formula, system, functional, remark, (0/-1) charge transition level above the VBM of amorphous InGaZnO4 [eV], (0/-2) charge transition level above the VBM of amorphous InGaZnO4 [eV]
an O vacancy near the interface of amorphous SiO2 on amorphous InGaZnO4 (model 2), 0.4 Å into the amorphous SiO2 from interface 1, r2SCAN meta-GGA, one site in one model; one charge is only metastable; includes a wider rearrangement of the stack; the same calculation in HSE06 missed its lab check, 3.55, 3.04